Calculated properties

cubic Cu (Fm3̄m, cubic), stretched along [111] with all other stress components relaxed to a constant 2 GPa hydrostatic tension, stress and strain in excess of their hydrostatic values by r2SCAN (remark: past the first instability in r2SCAN) -> distance between the Cu-Cu neighbours that the load stretches most (at 12.5% tensile strain) 2.737 Å, distance between the Cu-Cu neighbours that the load stretches most (at 15% tensile strain) 2.779 Å, distance between the Cu-Cu neighbours that the load stretches most (at 15.6% tensile strain) 2.790 Å, distance between the Cu-Cu neighbours that the load stretches most (at 16.2% tensile strain) 2.800 Å, distance between the Cu-Cu neighbours that the load stretches most (at 17.5% tensile strain) 2.822 Å, distance between the Cu-Cu neighbours that the load stretches most (at 20% tensile strain) 2.865 Å